When BaCuScSe3 in Cmcm is calculated with DFT-r2SCAN, the modulus of rigidity (G) is 32.0 GPa, the Young's modulus is 80.5 GPa, the Poisson's ratio is 0.26, the mass density is 5.53 g/cc, the hydrostatic bulk modulus is 54.7 GPa and the elastic anisotropy (universal index) is 0.48.
We ran DFT-r2SCAN on NaErS2 in #166 and found that its modulus of rigidity (G) is 35.2 GPa, its Young's modulus is 86.1 GPa, its Poisson's ratio is 0.22, its mass density is 4.78 g/cc, its hydrostatic bulk modulus is 50.2 GPa and its elastic anisotropy (universal index) is 0.41.
When La2Te4O11 in #15 is calculated with DFT-r2SCAN, the modulus of rigidity (G) is 31.2 GPa, the Young's modulus is 77.1 GPa, the Poisson's ratio is 0.24, the mass density is 5.86 g/cc, the hydrostatic bulk modulus is 44.2 GPa and the elastic anisotropy (universal index) is 1.1.
When RuRh2Ge4 in C2/m is calculated with DFT-r2SCAN, the modulus of rigidity (G) is 62.9 GPa, the Young's modulus is 162 GPa, the Poisson's ratio is 0.29, the mass density is 8.40 g/cc, the hydrostatic bulk modulus is 123 GPa and the elastic anisotropy (universal index) is 0.92.
When Hf4C2AsS in #187 is calculated with DFT-r2SCAN, the modulus of rigidity (G) is 125 GPa, the Young's modulus is 305 GPa, the Poisson's ratio is 0.22, the mass density is 11.4 g/cc, the hydrostatic bulk modulus is 181 GPa and the elastic anisotropy (universal index) is 0.15.
We ran DFT-r2SCAN on ideal β-cristobalite silicon(IV) oxide and found that its modulus of rigidity (G) is 57.7 GPa, its Young's modulus is 154 GPa, its Poisson's ratio is 0.34, its mass density is 1.97 g/cc, its hydrostatic bulk modulus is 158 GPa and its elastic anisotropy (universal index) is 1.3. When it is measured, the density is 2.2 g/cm³ (β-cristobalite). When SiO2 (amorphous) is measured, the Poisson's ratio is 0.17 (glass) and the bulk modulus is 36 GPa (293 K, vitreous silica aged at 1000 C). When SiO2 (amorphous, fused silica) is measured, the Young's modulus is 72 GPa (fibre). When SiO2 (amorphous, vitreous) is measured, the shear modulus is 31 GPa (298 K).
When HoAuSn in #216 is calculated with DFT-r2SCAN, the modulus of rigidity (G) is 48.1 GPa, the Young's modulus is 123 GPa, the Poisson's ratio is 0.28, the mass density is 10.8 g/cc, the hydrostatic bulk modulus is 92.6 GPa and the elastic anisotropy (universal index) is 0.08.
We ran DFT-r2SCAN on Y2Co2GeSiC in #8 and found that its modulus of rigidity (G) is 76.7 GPa, its Young's modulus is 190 GPa, its Poisson's ratio is 0.24, its mass density is 6.19 g/cc, its hydrostatic bulk modulus is 121 GPa and its elastic anisotropy (universal index) is 0.56.
When SrZnGa in #12 is calculated with DFT-r2SCAN, the modulus of rigidity (G) is 28.2 GPa, the Young's modulus is 69.6 GPa, the Poisson's ratio is 0.23, the mass density is 5.24 g/cc, the hydrostatic bulk modulus is 42.7 GPa and the elastic anisotropy (universal index) is 0.68.
We ran DFT-r2SCAN on Y4Pd3Ga in #25 and found that its modulus of rigidity (G) is 26.5 GPa, its Young's modulus is 72.0 GPa, its Poisson's ratio is 0.36, its mass density is 6.81 g/cc, its hydrostatic bulk modulus is 82.8 GPa and its elastic anisotropy (universal index) is 0.75.
We ran DFT-r2SCAN on CaFeIrC2 in #8 and found that its modulus of rigidity (G) is 41.8 GPa, its Young's modulus is 111 GPa, its Poisson's ratio is 0.32, its mass density is 7.69 g/cc, its hydrostatic bulk modulus is 88.7 GPa and its elastic anisotropy (universal index) is 6.8.
We ran DFT-r2SCAN on HfRu3B in Pm-3m and found that its modulus of rigidity (G) is 157 GPa, its Young's modulus is 392 GPa, its Poisson's ratio is 0.25, its mass density is 11.9 g/cc, its hydrostatic bulk modulus is 260 GPa and its elastic anisotropy (universal index) is 0.13.
When Al2(Se2O5)(SeO3)2 in Pc is calculated with DFT-r2SCAN, the modulus of rigidity (G) is 41.6 GPa, the Young's modulus is 105 GPa, the Poisson's ratio is 0.26, the mass density is 4.00 g/cc, the hydrostatic bulk modulus is 73.0 GPa and the elastic anisotropy (universal index) is 0.41.
When Ca3Ga2O6 in #139 is calculated with DFT-r2SCAN, the modulus of rigidity (G) is 52.8 GPa, the Young's modulus is 141 GPa, the Poisson's ratio is 0.33, the mass density is 4.39 g/cc, the hydrostatic bulk modulus is 140 GPa and the elastic anisotropy (universal index) is 5.1.
We ran DFT-r2SCAN on MgNbGa2 in P4/mmm and found that its modulus of rigidity (G) is 62.7 GPa, its Young's modulus is 158 GPa, its Poisson's ratio is 0.26, its mass density is 6.48 g/cc, its hydrostatic bulk modulus is 109 GPa and its elastic anisotropy (universal index) is 0.19.
When LaMg2P2 in #164 is calculated with DFT-r2SCAN, the modulus of rigidity (G) is 48.7 GPa, the Young's modulus is 120 GPa, the Poisson's ratio is 0.23, the mass density is 3.71 g/cc, the hydrostatic bulk modulus is 73.3 GPa and the elastic anisotropy (universal index) is 0.26.